Computed values

Within a thermal average over PBEsol's bands (fitted to HSE06's, with spin-orbit coupling), SrSn3S4 (Pm) is found to have a hole conductivity effective mass (HSE06 bands) of 0.404 mₑ. Within a thermal average over PBEsol's bands (fitted to HSE06's, with spin-orbit coupling), stibnite (antimony sulfide) is found to have a hole conductivity effective mass (HSE06 bands) of 0.747 mₑ. As1 Rh1 S1 (P213) was studied in a thermal average over PBEsol's bands (fitted to HSE06's, with spin-orbit coupling), where its hole conductivity effective mass (HSE06 bands) equals 0.404 mₑ. chalcopyrite magnesium germanium arsenide was studied in a thermal average over PBEsol's bands (fitted to HSE06's, with spin-orbit coupling), where its hole conductivity effective mass (HSE06 bands) equals 0.354 mₑ. ZnIn2SnP4 (zinc indium tin phosphide) (I-42m) was studied in a thermal average over PBEsol's bands (fitted to HSE06's, with spin-orbit coupling), where its hole conductivity effective mass (HSE06 bands) equals 0.543 mₑ. Ga2Te3 (Cc) was studied in a thermal average over PBEsol's bands (fitted to HSE06's, with spin-orbit coupling), where its hole conductivity effective mass (HSE06 bands) equals 0.334 mₑ. Rb3Ag3As2 (rubidium silver arsenide) (R-3m) was studied in a thermal average over PBEsol's bands (fitted to HSE06's, with spin-orbit coupling), where its hole conductivity effective mass (HSE06 bands) equals 1.173 mₑ. Within a thermal average over PBEsol's bands (fitted to HSE06's, with spin-orbit coupling), ZnBeO2 (zinc beryllium oxide) (I-42d) is found to have a hole conductivity effective mass (HSE06 bands) of 1.836 mₑ.